Computed values

* 4H-SiC, vacancy on the carbon sublattice, 4H polytype, charge -1, spin 1/2, on the quasi-cubic site of C, about Cs symmetry, nucleus: C with 4 Si at 1.88 to 1.89 Å, 4.79 Å from the atom with the most spin, mean of 2 alike: DD-PBE0 on HSE06 geometries ¹³C isotropic hyperfine parameter a_iso 6.94 MHz, b(¹³C) (where A∥ = a + 2b) 1.19 MHz, spin density integrated over the atom's Voronoi cell 0.012 electrons